Simulation summary

With PBE+D3, we obtain for ordered Mg$_{0.25}$Cd$_{0.75}$Te (space group P$\bar{4}$3m, cubic) (remark: doubtful: it includes the strain energy of another functional's geometry) an energy of mixing from CdTe and MgTe in the F-43m structure of -0.307 meV/atom.